With r2SCAN meta-GGA, we obtain for the recoil ejection of SiH from the surface of 4H-SiC(0001) with one H on each top Si atom (whole SiH group kicked along the outward surface normal, 3 Si–C bonds to the surface, group's Si atom 1.49 Å below the topmost atom, 0.98 nm² cell, 0 K) a mean d_Si-C to the surface prior to the kick of 1.88 Å, a length of the group's internal Si-H bond before the kick of 1.49 Å and a net charge of the group from Bader analysis before the impulse of 2.05 e.